Calculated properties

According to r2SCAN, SrAl2O4 (space group P21) has a rms displacement at 298 K (Sr, a) of 0.092 Å, a rms displacement at 298 K (Sr, b) of 0.092 Å, a rms displacement at 298 K (Sr, c) of 0.089 Å, a rms displacement at 298 K (Al, a) of 0.070 Å, a rms displacement at 298 K (Al, b) of 0.071 Å and a rms displacement at 298 K (Al, c) of 0.075 Å.
According to HSE06 + spin-orbit coupling, electrons in the conduction band of CaTiWO6 (space group P-31c, no. 163) (remark: The electrons are so heavy that they may hop rather than move in bands, which the calculation assumes) has a Seebeck coefficient at 900 K (doping 1e+18 per cm³) of -909 μV/K, a Seebeck coefficient at 900 K (doping 1e+19 per cm³) of -710 μV/K, a Seebeck coefficient at 900 K (doping 1e+20 per cm³) of -512 μV/K and a Seebeck coefficient at 900 K (doping 1e+21 per cm³) of -313 μV/K.